Simulation summary

Si dangling bond (backed by three O) near the interface of nitrided SiO2 on Si0.75Ge0.25(110) strained to Si, 6.1 Å from interface 1 on the amorphous SiO$_{2}$ side / TASK (remark: one site in one model; one charge is only metastable; the same calculation in HSE06 missed its lab check) / ε(+1/0) − E$_{VBM}$, Si$_{0.75}$Ge$_{0.25}$ -0.26 eV / ε(0/-1) − E$_{VBM}$, Si$_{0.75}$Ge$_{0.25}$ 1.81 eV
Si vacancy close to the interface of a Si$_{0.75}$Ge$_{0.25}$ epilayer pseudomorphically strained to Si(001), 3.4 Å into Si from interface 1, 4-fold Si-coordinated site / HSE06 (remark: one site in one model; a nearby site is lower; a lower state of another sort isn't counted; this method missed its lab check) / ε(0/-1) − E$_{VBM}$, Si$_{0.75}$Ge$_{0.25}$ 0.47 eV / trap depth below the Si$_{0.75}$Ge$_{0.25}$ conduction band edge, 0/-1 transition 0.45 eV / 0/-1 trap level above the silicon valence band edge 0.73 eV / (0/-1) charge transition level below the CBM of Si 0.40 eV
N on Si's site near the interface of HfO2/SiO2 on Si0.75Ge0.25(001) strained to Si, interface 1 (upper (001) face of Si$_{0.75}$Ge$_{0.25}$ under SiO$_{2}$), 2.7 Å into Si$_{0.75}$Ge$_{0.25}$ / HSE06 (remark: one site in one model; this method missed its lab check) / ε(0/-1) − E$_{VBM}$, Si$_{0.75}$Ge$_{0.25}$ 0.54 eV